Calculated properties

clean (010) face of orthorhombic NiSi (Pnma, shortest axis b), Sn atom (in Cl2Sn; bonded to 2 Cl, and to Si of the surface) of reacted SnCl4 (split into Cl2Sn (on Ni and Si) and 2 × Cl (on Si)), at a coverage of 0.89/nm² | r²SCAN on r²SCAN+rVV10 geometries (remark: the thin slab distorts; the surface is metastable, as it has a lower form; other products may be lower) | atoms-in-molecules (AIM) charge on Sn in the ground state: 0.95 e | QTAIM charge of Sn in the presence of the core hole, including the hole's charge: 0.91 e | adsorbate's uptake of Bader electrons in response to core ionisation (overstates the charge transfer): 0.94
Mo (Im-3m), Sn_Mo at the unstable stacking fault along the 1/2[11-1] slip path on (112) | r2SCAN | QTAIM charge of Sn in the site adjacent to the fault plane: -0.25 e | shortest interatomic distance from Sn at the site adjacent to the fault plane (closest site): 2.759 angstrom | net atomic charge of Sn from Bader analysis, far from the fault: -0.23 e | nearest-neighbor distance of Sn far from the fault: 2.801 angstrom | relaxation volume far from the fault: 3.9 Å^3
hydroxylated α-cristobalite SiO<sub>2</sub>(101) (single silanols, 4.9 OH/nm²), Sn atom (in C6H18N3Sn; bonded to 3 N, and to O of the surface) of the adsorbed product of the step O-H* + Sn(NMe2)4 → O-Sn(NMe2)3* + HNMe2, at a coverage of 0.61/nm² | r²SCAN on r²SCAN+rVV10 geometries (remark: the product may have lower forms) | atoms-in-molecules (AIM) charge on Sn in the ground state: 2.17 e | QTAIM charge of Sn in the presence of the core hole, including the hole's charge: 2.40 e | adsorbate's uptake of Bader electrons in response to core ionisation (overstates the charge transfer): 0.19
one Sn atom on suspended single-layer 1H-WSe<sub>2</sub> with one O substituting for Se on the upper side, adsorption from the upper side, relaxed | r²SCAN+rVV10 | atoms-in-molecules (AIM) charge on Sn: 0.40 e | Sn magnetic moment (Hirshfeld): 1.19 μB | net magnetic moment (spin): 2 μB | nearest-neighbour Sn–O distance: 2.28 angstrom
Sn/1H-MoS<sub>2</sub> free-standing monolayer with one S2 double vacancy, both S atoms of a column removed (one Sn atom), adatom at its binding site | r²SCAN+rVV10 | atoms-in-molecules (AIM) charge on Sn: 0.51 e | Sn magnetic moment (Hirshfeld): 0.28 μB | net magnetic moment (spin): 2 μB | nearest-neighbour Sn–Mo distance: 2.96 angstrom
interstitial Sn in organosilicate glass (SiCOH) with a CH3/Si ratio of 2/3, defect charge +2, energetically preferred site of each cell, arithmetic mean over cells | r2SCAN (remark: the glass is a bond-switching model) | atoms-in-molecules (AIM) charge on Sn: 1.54 e | net magnetic moment (spin): 0 μB
diamond-cubic Ge (Fd-3m), N on Ge's site next to Sn on Ge's site, at the measured lattice, charge +1, atom: Sn with 1 N at 2.29 Å and 3 Ge at 2.63 to 2.64 Å, part of the defect | r2SCAN | QTAIM atomic charge of Sn in the ground state: 0.64 e
wurtzite GaN, complex formed by a Sn atom occupying a Ga lattice site and a N vacancy, charge 0, atom: Sn with 3 N at 2.11 to 2.17 Å, part of the defect | r2SCAN (remark: the vacancy's electrons may be shared out unevenly) | QTAIM atomic charge of Sn in the ground state: 1.23 e